Formula; Theory; Remark; Breaking Si-Cl bond distance at the TS [Å]; Transition-state imaginary-mode wavenumber with immobile slab atoms, sign dropped [1/cm]; Transition-state net Bader charge of the adsorbate [e]; ΔZPE‡ (forward) [eV]
the reaction SiCl2N(CH3)2* → SiClN(CH3)2* + Cl* on Si-terminated TaSi2(10-12); rev-vdW-DF2; the barrier may be far too high, as the path may not begin at the reactant's lowest pose; 2.69; 99; -0.88; -0.03